First-principles data

We ran r2SCAN+D3(BJ) on Te substituting for I (site 1 of 2) in H2I3 (Fdd2) (1 in 18) (remark: doubtful: it includes the strain energy of another functional's geometry) and found that its substitution energy is -0.46 eV.
When a substitutional Ca impurity at the Sr site in ZnPdMgSr (R3m, No. 160) (1 in 13) is calculated with HSE06, the substitution energy is 0.06 eV.